Task: estimate the r2SCAN + Kubo-Greenwood on PBEsol geometries result for a random distribution of Cl on the N sublattice of NTa (#225) (12% of N sites, equivalent to 5.8 per 100 total lattice sites, no thermal vibrations, isotropic average) (remark: not checked against measurements; the perfect host distorts too; part may come from the host's own distortion; the lattice partly rebuilt itself on relaxing; a cell changed shape, which a film might not allow).
Answer: ρ0 211 uOhm cm and ρ_res/c (c = defect concentration) 37 μΩ cm per % of sites

Task: estimate the r²SCAN result for vacancy-mediated Ti diffusion in NiSi (#62) (Ni-substitutional, in a pair with V_Ni, axes chosen so that c > a > b).
Answer: Bader charge on Ti at the saddle point 1.28 e, transition-state titanium magnetic moment 0.0 μB, transition-state relaxation volume 8.6 Å3, nearest titanium-silicon distance at the transition state 2.45 Å and nearest titanium-nickel distance at the transition state 2.70 Å